crystal; case; method; remark; outward kinetic energy left to the Cl once it has escaped (estimated after a recoil of 4.051 eV) [eV]; outward kinetic energy left to the Cl once it has escaped (estimated after a recoil of 5.381 eV) [eV]
pristine Ge(100) in the p(2×2) buckled-dimer reconstruction after an uptake of 3.1 HCl nm⁻²; recoil ejection of Cl from the surface, momentum imparted along the outward normal to the topmost atom, Cl, held to the surface by 1 Cl-Ge bond, 1.28 nm² surface cell at 0 K; r2SCAN molecular dynamics; not checked against measurements; 0.11; 1.56